Calculations on a free-standing (011) film of 8 cation layers cut from polar orthorhombic (Pca21) ZrO2 (polar axis c, with 2 × (F⁻ added on the positive face and O replaced by F on the negative face) per 38 Å² cell) with r2SCAN+rVV10 (remark: not checked against measurements; it may have no barrier to the lower form; only metastable; the k-mesh can miss a band edge) yield a bulk-based EA of the positively polarized surface of 1.91 eV and an E_vac − E_CBM(bulk) at the negative polar face of 1.61 eV. Calculations on a free-standing HfO2 slab (parent phase: polar orthorhombic Pca21, orientation: (110), cation layers: 8) (biaxially strained by +3%, bare surfaces, polar axis [001]) with r2SCAN+rVV10 (remark: not checked against measurements; the k-mesh can miss a band edge) yield a χ (bulk CBM, two-surface average) of 1.36 eV. With HSE06 on r2SCAN+rVV10 geometries, we obtain for a free-standing Hf0.5Zr0.5O2 slab (parent phase: polar orthorhombic Pca21, orientation: (001), cation layers: 3) (spontaneous polarization along c, Hf and Zr on alternating atomic planes, 1 F⁻ per 26 Å² added at the positive surface with an equal number of O exchanged for F at the negative one) (remark: not checked against measurements; the k-mesh can miss a band edge) a bulk-based EA of the positively polarized surface of 1.81 eV and an E_vac − E_CBM(bulk) at the negative polar face of 3.19 eV. With one-shot HSE06 on r2SCAN+rVV10 orbitals and geometries, we obtain for a freestanding rutile-type SnO2 (P42/mnm) nanosheet with (101) faces and a thickness of 6 cation layers (1 O replaced by NH on each surface per 27 Å² cell) (remark: not checked against measurements; sensitive to the arrangement of H; a one-shot gap may be too wide; the k-mesh can miss a band edge) a χ (bulk CBM, two-surface average) of 4.81 eV. With r2SCAN+rVV10, we obtain for a cubic AlN (110) slab model (rock salt, Fm-3m, 9 cation layers, no substrate) (unpassivated) (remark: not checked against measurements; the k-mesh can miss a band edge) a χ (bulk CBM, two-surface average) of -0.07 eV. Calculations on a freestanding anatase (I41/amd) TiO2 (101) slab with 6 cation layers (uncovered surfaces, 2×1 periodic cell) with r2SCAN+rVV10 (remark: not checked against measurements; the k-mesh can miss a band edge) yield a χ (bulk CBM, two-surface average) of 5.20 eV.